Calculated properties

clean (101) surface of anatase TiO2, ligand transfer O* + NbF5 → O-NbF4* + F*, which hands F to a top Ti atom (originally bonded to 5 O), 1.55 nm² surface cell by r2SCAN+rVV10 → length of the newly formed F-Ti bond in the product 1.79 Å, length of the newly formed Nb-O bond in the product 1.78 Å